DFT results

CoNiCuAl in P4mm, tetragonal, lattice parameters set to RuNiCuAl values by DFT-PBEsol -> net magnetic moment μ 0.5 μB per atom
natrochalcite-type RbH3Cu2S2O10, lattice parameters set to KH3Cu2S2O10 values by DFT-HSE06 -> maximum spin magnetic moment on a single atom 0.777 μ_B
MnFe3Pb4 in R3, rhombohedral by PET-OMat-S (machine-learned potential) -> cell volume per atom 20 Å³ per atom
VCrB2 in Amm2, orthorhombic, (001) biaxial strain, ε = +1.5% by revTPSS -> density of electronic states g(E) within roughly 0.2 eV on either side of the Fermi level 0.571 states/eV per atom, mean magnitude of the group velocity on the Fermi surface 3.426 10⁵ m/s
Cd3S2Te in Cm, monoclinic, (001) biaxial strain, ε = +3% by DFT-PBEsol -> calculated minimum direct energy gap 0.463 eV
Pd8InSn2 in C2/m, monoclinic by DFT-r2SCAN -> cell volume per atom 16 Å³ per atom
CoRuBr6 in C2/m, monoclinic by DFT (LDA) -> density of electronic states g(E) within roughly 0.2 eV on either side of the Fermi level 1.132 states/eV per atom, spin polarisation in the vicinity of the Fermi level -63.69 %, maximum spin magnetic moment on a single atom 1.241 μ_B
NdCuO3 in Pm-3m, cubic by SevenNet-0 (machine-learned potential) -> cell volume per atom 11 Å³ per atom
Mg2AgGaSeO3 in Cm, monoclinic by DFT-PBEsol -> formation energy per atom -1.6 eV per atom
Y2RePt3Si4 in P-4m2, tetragonal, (001) biaxial strain, ε = +3% by PET-MAD-S 1.6 (machine-learned potential) -> strain energy 15.18 meV/atom, mean in-plane stress (negative in compression) 4.923 GPa
LiLuNiGe in F-43m, cubic by HSEsol -> cell volume per atom 14 Å³ per atom
CuGaTi2O6 in R3, -2.4% biaxial strain in the (10-10) plane by MACE-MPA-0 (machine-learned potential) -> strain energy 9.981 meV/atom, mean in-plane stress (negative in compression) -6.358 GPa